Simulation summary

Task: estimate the HSE06 hybrid DFT result for a defect pair of a Nb-on-Hf substitution and a Ba-on-Hf substitution in monoclinic hafnium(IV) oxide (lowest-energy structure taken separately for each charge) (remark: the supercell may bias an open shell's anisotropy; not checked against measurements).
Answer: transition level above the valence band top at a hydrostatic volume change of -1.5% (-1/-2) 4.293 eV, transition level above the valence band top at a hydrostatic volume change of +1.5% (-1/-2) 4.248 eV, transition level above the valence band top at +2% biaxial strain in the (001) plane (-1/-2) 4.163 eV, transition level above the valence band top at -1% strain under uniaxial stress along [100] (-1/-2) 4.303 eV and transition level above the valence band top at +1% strain under uniaxial stress along [100] (-1/-2) 4.222 eV